According to HSE06 hybrid DFT, substitutional La_Hf in a Mo(110)/m-HfO2(010)/Mo(110) stack with 5.6 excess O atoms per nm² (site in the monoclinic-phase HfO2 film with 7 O bonds, 5.3 Å from the electrode's outermost plane at interface 1, 9.4×10¹³ cm⁻²) (remark: one site in one model; a hybrid's energy for a metal is a doubtful reference; not checked against measurements) has a defect formation energy at the Fermi energy of the electrode relative to double-hcp lanthanum and hcp hafnium of 1.02 eV. According to DD-r2SCAN, C in an interstitial position (C_i) in corundum (aluminum(III) oxide) (μ_tot(q = +3) = 1 μB, μ_tot(q = +2) = 0 μB) (remark: the same atoms are lower as another defect) has a (3+/2+) triple donor level above the valence band of 3.56 eV and a (3+/2+) triple donor level below the conduction band of 6.59 eV. According to r2SCAN meta-GGA, wurtzite AlN with Ga on 16.7% of the cation sites and La on 16.7% of the cation sites (stress-free, one quasi-random Al32Ga8La8N48 cell) (remark: the same calculation in r2SCAN+rVV10 missed its lab check) has an ε_∞,⊥ of 5.35 and an ε_zz^∞ (z ∥ c) of 5.41. At the RPBE//rev-vdW-DF2 level, Ru(EtCp) adsorbed on Ru(10-15) (remark: the same calculation in rev-vdW-DF2 missed its lab check) shows a formation energy referenced to solid Ru and gas-phase CH4 and H2 of 6.80 eV. According to HSE06 on r2SCAN geometries, a Zn atom (bonded to 4 O and 1 H; to 4 O without the defect; 1.72 Å from the defect) at an O vacancy holding two H (charge 0; as two H on metals; the missing O was bonded to 1 Ga and 3 Zn; nearest metals Zn at 1.7 Å, Zn at 1.9 Å, Zn at 2.5 Å, Ga at 3.1 Å and In at 3.4 Å) in glassy InGaZnO4 (remark: such values missed their lab check; a learned potential made the glass) has a zinc-67 quadrupolar coupling C_Q of 22.1 MHz. At the rev-vdW-DF2 level, cyclo[CH(SiI3)CHCHCHCH] adsorbed on Si-terminated hexagonal MoSi2(10-11) shows a zero-point energy change on adsorption (ΔZPE) of 0.02 eV, a net adsorbate charge (Bader partitioning of the electron density) of -1.14 e, a work-function difference between the surface with and without the adsorbate, one adsorbate per 1.07 nm² of -0.40 eV and a maximum harmonic vibrational wavenumber of the adsorbate of 3105 1/cm. At the HSE06 on r2SCAN geometries level, 4H-SiC:Ga (P63mc, [Ga] = 3.0×10²¹ cm⁻³, 6.25% of C sites) (periodic supercell, dopant charge state q = 0, h site next to 4 Si, undoped r2SCAN cell parameters, site point group 3m, SOC not included) (remark: not checked against measurements; another form is close in energy, and other methods may prefer it) shows a spin magnetic moment per dopant atom of 0.78 μ_B, a spin magnetic moment at the Ga site of 0.23 μ_B and a contribution of Ga's neighbours to the magnetic moment of 0.17 μ_B. At the optB88-vdW//rev-vdW-DF2 level, the Ir(111)-mediated conversion of Ir(acac)(CO)* to Ir(CO)* and acac* (acac: acetylacetonate) (remark: the same calculation in rev-vdW-DF2 missed its lab check; the saddle has no imaginary mode on a rigid slab) shows an activation energy (E_a) relative to the adsorbed reactant state of 0.78 eV. At the r2SCAN-D4/SMD//B3LYP-D4 level, HF-mediated Si–N bond breaking with H3O⁺ participation in the Si(NHSiH3)(NH2)2-NH2 cluster model of SiN_x in aqueous media (3 extra explicit H2O, [preassociated etchant] = 1 M, associative mechanism) (remark: this method missed its lab check; in ωB97M-V/SMD it lies below a neighboring minimum, so is no barrier from that side) shows a G_rel of the 2nd TS (2 H transfers, T = 25 °C, zero at isolated reactants) of -64.6 kJ mol⁻¹. At the PBE0-D3(BJ) level, the gas-phase reaction AsF → As + F shows a BDE at 298 K of 405.1 kJ mol⁻¹ and an entropy of reaction at 298 K and 1 bar of 96 J/(mol K). According to PBE0-D3(BJ) on r2SCAN+rVV10 geometries, the reaction Si-C + H2O → Si-OH + H-C of one molecule with one Si-C bond in amorphous SiBCN with 8% H (modelled as Si28B24N54C8H10) (at one 1.82 Å bond picked for a low transition state, with the attacked Si bonded to 3 N and 1 C, and the leaving C to 1 B and 2 Si at angles of 106° and 133° to the bond) (remark: barely checked against measurements; the glass is a bond-switching model; other bonds change too; this glass's gap and easiest reactions may be those of defects; probably about 0.2 eV too low, to judge by coupled cluster on molecules; the attacked bond doesn't fully break; counted from a lower form of the glass) has an energy of the transition state with respect to the separated reactants (free molecule and glass) of 0.21 eV. At the PBE0-D3(BJ)//ωB97X-D3(BJ) level, gaseous Pd(allyl)F (name: (allyl)fluoropalladium) (remark: not checked against measurements) shows a vertical ionization energy of 9.06 eV, an adiabatic ionization potential of 8.76 eV, a VEA of 0.76 eV, an adiabatic electron affinity EA_ad of 1.24 eV and a vertical detachment energy of the anion of 1.63 eV. According to PBE0-D3(BJ)//ωB97X-D3(BJ), the gas-phase ion-pair formation e⁻ + AlF3(py) → AlF3⁻ + pyridine⁺ + e⁻ (py: pyridine) (remark: not checked against measurements) has a thermodynamic threshold energy at 0 K of 9.74 eV. According to r2SCAN meta-GGA, antipolar Pbca-ZrO2 with 18.8% of the host cations replaced by ytterbium and 4.69% of the oxygen sites left vacant to compensate (0 GPa, Zr26Yb6O61 quasirandom supercell, single configuration) (remark: not checked against measurements; the polar phase is strongly distorted; a more distorted form of the stress-free antipolar phase is lower) has a ΔE vs. Pca2_1 of 2.2 meV per formula unit. According to r2SCAN-D4/SMD//B3LYP-D4, the aqueous cleavage of the Si-O bond of SiF-O at a corner of the cage Si4O6, whose other corners bear H (a cluster model of SiO2) by H3PO4 (associative pathway, 3 additional explicit waters, etchant concentration 1 mol/L) (remark: this method missed its lab check; the change with temperature is unreliable) has a common logarithm of the transition-state theory (TST) rate per bond per second in 1 molar etchant at 80 °C of 6.3 and a common logarithm of the transition-state theory (TST) rate per bond per second in 1 molar etchant at 160 °C of 5.6. At the rev-vdW-DF2 level, solid Al2(C5H8N3)2(Me)4 (C5H8N3 has SMILES C1CN2CC[N-]C2=N1) (P-1 molecular crystal, primitive cell of 2 formula units, disorder represented by an ordered model) shows a density of 1.284 g cm⁻³.